Simulation summary

beta-Ga2O3, uniaxial strain ε = +2% along [010] | GGA-PBEsol | elastic strain energy: 3.293 meV atom⁻¹ | tension-positive uniaxial stress: 4.889 GPa
MgGeO3 in No. 8, uniaxial strain ε = -0.5% along [100] | GGA-PBEsol | elastic strain energy: 0.127 meV atom⁻¹ | tension-positive uniaxial stress: -0.525 GPa